Simulation summary

Within harmonic transition-state theory on r2SCAN+rVV10//rev-vdW-DF2, Al(N(CH3)2)2* + ZrF4* → Al(N(CH3)2)2F* + ZrF3* on Al-terminated D0_23 ZrAl3(110) (remark: the same calculation in rev-vdW-DF2 missed its lab check on barriers) is found to have a log10 k_fwd (s⁻¹ per site, unit coverages) at 200 °C of 4.2, a log10 k_fwd (s⁻¹ per site, unit coverages) at 300 °C of 5.7, a log10 k_fwd (s⁻¹ per site, unit coverages) at 400 °C of 6.9 and a log10(k_rev/s⁻¹) at 300 °C, per site at unit coverages of 9.0.

the reaction Ni(iPr-dad)2* → Ni(CH3CH(CH3)NCHCHNC(CH3)CH3)(iPr-dad)* + H* on Ni/Si-terminated NiSi(010) (axes b < a < c) (iPr-dad: 1,4-diisopropyl-1,4-diazabutadiene) was studied in harmonic transition-state theory on optB88-vdW//rev-vdW-DF2 (remark: the same calculation in rev-vdW-DF2 missed its lab check on barriers), where its 200 °C forward rate constant, log10(k/s⁻¹) equals 3.0, its 300 °C forward rate constant, log10(k/s⁻¹) equals 4.8, its 400 °C forward rate constant, log10(k/s⁻¹) equals 6.1, its log10(k_rev/s⁻¹) at 300 °C, per site at unit coverages equals -2.4 and its log₁₀ of the surface reaction probability per collision from the gas phase at 300 °C equals 0.0.

Within harmonic transition-state theory on rev-vdW-DF2, the dissociation of adsorbed CH3CH2I into adsorbed CH2CH2I and H on CH2CHCHCH2-precovered Mo(110) (1.8 CH2CHCHCH2 per nm²) (supercell area of 1.12 nm²) (remark: this method missed its lab check on clean surfaces' barriers; the layer has a lower arrangement that the search missed; the saddle is mainly another motion than the bond's breaking; further bonds break past the saddle) is found to have a 200 °C forward rate constant, log10(k/s⁻¹) of 12.0, a 300 °C forward rate constant, log10(k/s⁻¹) of 12.1 and a 400 °C forward rate constant, log10(k/s⁻¹) of 12.3.

the reaction CH3OH* → CH3O* + H* on Ir(111) precovered with 1.9 (EtCp) per nm² (1.61 nm² cell) was studied in harmonic transition-state theory on RPBE//rev-vdW-DF2 (remark: the reactant is unbound in this method, so this means little), where its 200 °C forward rate constant, log10(k/s⁻¹) equals 2.5, its 300 °C forward rate constant, log10(k/s⁻¹) equals 4.1 and its 400 °C forward rate constant, log10(k/s⁻¹) equals 5.2.

the decomposition SiF2N(CH3)2* → N(CH3)2* + SiF2* on MoSi2(110) (tetragonal, Mo/Si-terminated) was studied in harmonic transition-state theory on rev-vdW-DF2 (remark: this method missed its lab check on barriers), where its 200 °C forward rate constant, log10(k/s⁻¹) equals 3.5, its 300 °C forward rate constant, log10(k/s⁻¹) equals 5.2, its 400 °C forward rate constant, log10(k/s⁻¹) equals 6.4 and its log10(k_rev/s⁻¹) at 300 °C, per site at unit coverages equals 8.1.

Within harmonic transition-state theory on r2SCAN+rVV10//rev-vdW-DF2, the reaction SiCl3* → SiCl2* + Cl* on Rh(100) (remark: the same calculation in rev-vdW-DF2 missed its lab check on barriers) is found to have a 200 °C forward rate constant, log10(k/s⁻¹) of 11.9, a 300 °C forward rate constant, log10(k/s⁻¹) of 12.0, a 400 °C forward rate constant, log10(k/s⁻¹) of 12.0 and a log10(k_rev/s⁻¹) at 300 °C, per site at unit coverages of 2.4.

the surface reaction CH3NH_ads → CH3N_ads + H_ads on RuAl(110), Al/Ru termination was studied in harmonic transition-state theory on optB88-vdW//rev-vdW-DF2 (remark: the same calculation in rev-vdW-DF2 missed its lab check on barriers), where its 200 °C forward rate constant, log10(k/s⁻¹) equals 7.9, its 300 °C forward rate constant, log10(k/s⁻¹) equals 8.9, its 400 °C forward rate constant, log10(k/s⁻¹) equals 9.5 and its log10(k_rev/s⁻¹) at 300 °C, per site at unit coverages equals 0.9.

the reaction Sc(MeCp)3* → Sc(MeCp)2* + (MeCp)* on Al/Sc-terminated Al3Sc(111) precovered with 15.3 Al per nm² (supercell area of 2.03 nm²) was studied in harmonic transition-state theory on r2SCAN+rVV10//rev-vdW-DF2 (remark: the same calculation in rev-vdW-DF2 missed its lab check on clean surfaces' barriers; the surface itself rearranges; the barrier may be too high, as the path starts above the reactants' lowest state; only an estimate, as no saddle converged; may be too fast, as any rise to the separated fragments isn't counted), where its 200 °C forward rate constant, log10(k/s⁻¹) equals 1.9, its 300 °C forward rate constant, log10(k/s⁻¹) equals 3.8 and its 400 °C forward rate constant, log10(k/s⁻¹) equals 5.2.

Within harmonic transition-state theory on RPBE//rev-vdW-DF2, the reaction AlH(Cp)* → AlH* + (Cp)* on Al/Cu-terminated η2-CuAl(001) (axes b < c < a) is found to have a 200 °C forward rate constant, log10(k/s⁻¹) of 7.7, a 300 °C forward rate constant, log10(k/s⁻¹) of 8.5, a 400 °C forward rate constant, log10(k/s⁻¹) of 9.0 and a log10(k_rev/s⁻¹) at 300 °C, per site at unit coverages of 8.1.

the reaction Ru(hfac)2(CO)2* → Ru(hfac)2(CO)* + CO* on Ru(0001) precovered with 0.6 hfac per nm² (1.59 nm² cell, hfac: hexafluoroacetylacetonate) was studied in harmonic transition-state theory on RPBE//rev-vdW-DF2 (remark: an adsorbed state may be short-lived; may be too fast, as any rise to the separated fragments isn't counted; the reactant is unbound in this method, so this means little), where its 200 °C forward rate constant, log10(k/s⁻¹) equals 13.0, its 300 °C forward rate constant, log10(k/s⁻¹) equals 13.1 and its 400 °C forward rate constant, log10(k/s⁻¹) equals 13.1.

the reaction Cu(hfac)(vtms)* + H* → Cu(vtms)* + Hhfac* on Al-terminated θ-CuAl2(001) precovered with 13.7 H per nm² (1.83 nm² cell, Hhfac: hexafluoroacetylacetone (enol), hfac: hexafluoroacetylacetonate, vtms: vinyltrimethylsilane, SiC5H12) was studied in harmonic transition-state theory on rev-vdW-DF2 (remark: this method missed its lab check on clean surfaces' barriers; the surface itself rearranges; the layer rearranges into a higher form than its reference, and a lower one may exist; it may split as it lands; may include a further rebuilding of the surface; may be too fast, as any rise to the separated fragments isn't counted), where its log10 k_fwd (s⁻¹ per site, unit coverages) at 200 °C equals -6.3, its log10 k_fwd (s⁻¹ per site, unit coverages) at 300 °C equals -2.8 and its log10 k_fwd (s⁻¹ per site, unit coverages) at 400 °C equals -0.3.

the reaction Co(Me-amd)2* → Co(Me-amd)* + Me-amd* on Si-terminated CoSi2(111) precovered with 8.1 H per nm² (1.49 nm² cell, Me-amd: N,N'-dimethylacetamidinate) was studied in harmonic transition-state theory on RPBE//rev-vdW-DF2 (remark: it may split as it lands; the layer has a lower arrangement that the search missed; the saddle has no imaginary mode on a rigid slab; may be too fast, as any rise to the separated fragments isn't counted), where its 200 °C forward rate constant, log10(k/s⁻¹) equals 5.8, its 300 °C forward rate constant, log10(k/s⁻¹) equals 6.9 and its 400 °C forward rate constant, log10(k/s⁻¹) equals 7.6.

CO2* → CO* + O* on the Al-terminated Ni2Al3(10-11) surface was studied in harmonic transition-state theory on r2SCAN+rVV10//rev-vdW-DF2 (remark: the same calculation in rev-vdW-DF2 missed its lab check on barriers), where its 200 °C forward rate constant, log10(k/s⁻¹) equals 6.0, its 300 °C forward rate constant, log10(k/s⁻¹) equals 7.2, its 400 °C forward rate constant, log10(k/s⁻¹) equals 8.1, its log10(k_rev/s⁻¹) at 300 °C, per site at unit coverages equals -2.9 and its log₁₀ of the surface reaction probability per collision from the gas phase at 300 °C equals 0.0.

the elementary step Si2H6(ads) → SiH3SiH2(ads) + H(ads) on CsCl-structured RuSi(110) terminated by both Ru and Si, at CO precoverage of 6.2 nm⁻² (supercell area of 0.97 nm²) was studied in harmonic transition-state theory on optB88-vdW//rev-vdW-DF2 (remark: the same calculation in rev-vdW-DF2 missed its lab check on clean surfaces' barriers; an adsorbate has partly split; an adsorbed state may be short-lived; it may split as it lands; the saddle has no imaginary mode on a rigid slab), where its 200 °C forward rate constant, log10(k/s⁻¹) equals 13.0, its 300 °C forward rate constant, log10(k/s⁻¹) equals 13.1 and its 400 °C forward rate constant, log10(k/s⁻¹) equals 13.1.

the reaction CNH2* → NH2* + C* on Sc/Si-terminated ScSi(010) (axes c < a < b) was studied in harmonic transition-state theory on r2SCAN+rVV10//rev-vdW-DF2 (remark: the same calculation in rev-vdW-DF2 missed its lab check on barriers), where its 200 °C forward rate constant, log10(k/s⁻¹) equals 5.2, its 300 °C forward rate constant, log10(k/s⁻¹) equals 6.7, its 400 °C forward rate constant, log10(k/s⁻¹) equals 7.8 and its log10(k_rev/s⁻¹) at 300 °C, per site at unit coverages equals -2.5.

CH3CH(CH3)O* → CH3C(CH3)O* + H* on the Si/Ti-terminated C54-TiSi2(131) surface (lattice parameters a < b < c) was studied in harmonic transition-state theory on r2SCAN+rVV10//rev-vdW-DF2 (remark: the same calculation in rev-vdW-DF2 missed its lab check on barriers), where its 200 °C forward rate constant, log10(k/s⁻¹) equals 2.7, its 300 °C forward rate constant, log10(k/s⁻¹) equals 4.5, its 400 °C forward rate constant, log10(k/s⁻¹) equals 5.8 and its log10(k_rev/s⁻¹) at 300 °C, per site at unit coverages equals 8.4.